HfSi2O6 [Cm], on the lattice of HfTi2O6
functional: TPSSh
calculated direct gap E_g,dir: 3.408 eV